Computed values

OH-terminated α-cristobalite SiO2(101) bearing 4.9 single Si–OH groups per square nanometer, C atom (in C6H17N3Sn; bonded to 3 H and N; one of 5 alike) of the adsorbed product of the step O-Sn(NMe2)3* + H → O-Sn(NMe2)2(NMeCH2)* + H2 (earlier: Sn(NMe2)4 binds at O-H and loses NMe2 as HNMe2), coverage 0.61 × 10¹⁴ cm⁻² by PBEsol ΔSCF on r²SCAN+rVV10 geometries (remark: not checked against measurements; the product may have lower forms) => ΔBE(C 1s) relative to C bound to 3 H and N in TDMASn vapor 0.39 eV
(110) surface of molybdenum with a 2×1 superstructure of oxygen in threefold hollows at half-monolayer coverage, C atom (bonded to 2 H and 2 C; 1.7 Å above the adsorbate-free surface's top heavy atom) of intact adsorbed 3-hexyne, coverage 0.89 × 10¹⁴ cm⁻² by r²SCAN ΔSCF on r²SCAN+rVV10 geometries (remark: not checked against measurements; a bond of the surface opens) => core-level C 1s binding-energy shift (relative to C bonded to 2 H and 2 C in gaseous hexyne, after adding the adsorbate-free surface's work function) -1.69 eV, initial-state part of the C 1s shift (relative to C bonded to 2 H and 2 C in gaseous hexyne, after adding the adsorbate-free surface's work function) 0.83 eV, final-state (screening) part of the C 1s shift (relative to C bonded to 2 H and 2 C in gaseous hexyne, after adding the adsorbate-free surface's work function) -2.52 eV